Simulation summary

Crystal & Symmetry & System & Theory & Result \\
\hline
Li2CdSiS2Te2 & C2 & fixed Li2ZnSiS2Te2 cell & HSE06 hybrid DFT & computed E_gap 2.95 eV \\
SnInO4 & I-4m2 & -2.4% (110) biaxial strain & GGA-PBEsol & mean atomic volume 14.2 Å³/atom \\